formula  system  method  remark  adsorption energy with surface reaction, referenced to the gas-phase molecule (exothermic negative) [eV]
Co(CO)3(NO) adsorbed on Si(100)-(2×1) with one OH and one H per dimer, all OH on the same side of the row  coverage 0.85 per nm², reacted: CoC3HNO4 (with H from the surface, on Si)  rev-vdW-DF2//r²SCAN+rVV10  not checked against measurements; other products may be lower  -1.55
acetone adsorbed on amorphous SiO2 with 2.1 OSiMe3 and 2.1 OH per nm²  coverage 0.69 per nm², reacted: C4H9O (with CH3 from the surface, on Si)  ωB97M-V//r²SCAN+rVV10  not checked against measurements; one small patch, and a learned potential made the glass; the surface is metastable, as it has a lower form; other products may be lower  -1.71
BF3 on the rutile TiO2 (110) surface, bare  coverage 0.87 per nm², reacted: split into BF2 (on O) and F (on Ti), 1 B-F bond opened  r²SCAN+rVV10  not checked against measurements; depends on the slab's thickness; other products may be lower  -1.54
ZnEt2 adsorbed on bare α-Al2O3(0001)  coverage 0.73 per nm², reacted: split into ZnC2H5 (on O) and C2H5 (on Al), 1 Zn-C bond opened  r²SCAN+rVV10  not checked against measurements; other products may be lower  -2.63
SiCl4 adsorbed on bare Mo(110)  coverage 0.89 per nm², reacted: split into SiCl (on Mo) and 3 × Cl (on Mo), 3 Si-Cl bonds opened  r²SCAN+rVV10  this method missed its lab check; other products may be lower  -6.09
NH(ads) on Si0.5Ge0.5(100)-(2×1)-H, with two H per dimer, one on each atom  coverage 0.82 per nm², reacted: NH2 (with H from the surface, on Si)  ωB97M-V//r²SCAN+rVV10  not checked against measurements; one random arrangement of the alloy; other products may be lower  -4.81
HBr adsorbed on bare Ge(100), with buckled dimers (p(2×2))  coverage 0.78 per nm², reacted: split into Br (on Ge) and H (on Ge), 1 Br-H bond opened  HSE06-D3//r²SCAN+rVV10  the same calculation in r2SCAN+rVV10 missed its lab check  -2.14
CF2 on an AlN(0001) slab with NH2 on three out of four top Al atoms and NH3 on the others  coverage 1.00 per nm², reacted: CHF2 (with H from the surface, on N)  rev-vdW-DF2//r²SCAN+rVV10  not checked against measurements; the slab has an unscreened polarization field; other products may be lower  -2.71